formula, symmetry, system, theory, remark, result, experimental value
barium tetragermanate-type BaSi₄O₉, P321, Mgᵢ center, "r²SCAN, against HSE06's band edges", -, donor transition level below the conduction band minimum 1.00 eV; distance of the deepest charge transition level from the closer band edge 1.00 eV, -
Zn7Ta8VO28, P1, -, PBE0, -, theoretical Eg 2.54 eV, -
Sm₂Te₃ (samarium(III) telluride), Pnma, -, r2SCAN, 4f moments left out, magnetization M 0.00 μ_B/atom, -
zinc silicate phase III, -, -, G0W0 with the Bethe-Salpeter equation (from r²SCAN), -, theoretical optical gap E_opt from G_0W_0 plus the Bethe-Salpeter equation 5.29 eV; energy of the lowest-lying direct excitonic state at the G₀W₀+BSE level 5.29 eV; theoretical binding energy of the exciton associated with the optical gap 0.52 eV, "Zn2SiO4 (willemite, R-3): band gap = 5.4 eV"
Fe1 Sb1 Zr1, F4̄3m, -, r2SCAN, -, volume per atom 19.6 A^3/atom, -
C2 N2 Nb1 Zr3, R3̄m, -, r2SCAN, -, compression modulus 263 GPa, -
CeZrIn6, P4/mmm, -, r²SCAN+rVV10, the magnetic order is undecided, maximum on-site magnetic moment 0.93 Bohr magnetons; μ0M 0.00 T; spin polarization ratio at the Fermi energy (absolute value) 0.00 %, -
Te2 V3, I4/mmm, -, r2SCAN, -, compression modulus 37 GPa, -
Ca₄LaO(BO₃)₃ (lanthanum calcium oxyborate), Cm, -, r2SCAN, -, formation enthalpy -3.22 eV per atom, -
(112̄0) Al1 In1 Se3 surface, P6₁, -, r2SCAN, -, "Ead (intact H₂, r2SCAN) -0.09 eV", -
(101̄0) Sb3 Y5 surface, P6₃/mcm, -, PBEsol, -, surface formation energy 1.07 J m⁻², -
Cu2ZnSnTeSe3, Cm, -, r2SCAN, -, modulus of rigidity 26 GPa; Young's modulus E 68 GPa, -